Simulation summary

According to r2SCAN, Pd₂AgSn (space group P4/mmm) (remark: doubtful: it relaxed to a cell whose proportions differ from the given one's by over 8%) has a DOS near EF (about ±0.4 eV) of 0.426 states/eV per atom.
According to r2SCAN, the point defect I_Te (site 1 of 2) in Sc₆As₂Te₃Se (space group P-1) (substitution level 1/9) has a DOS near EF (about ±0.4 eV) of 0.512 states/eV per atom.